{"compound": "pyrite-type NiAs2", "space_group": "Pa-3", "method": "DFT-r2SCAN", "unscreened free-electron (Drude) plasma energy [eV]": 2.38, "lowest plasmon energy [eV]": 20.65, "α_s (opaque sample) [%]": 41, "VLT (10 nm film) [%]": 11, "average interband dielectric loss factor ε″ over the 800–2500 nm band": 28}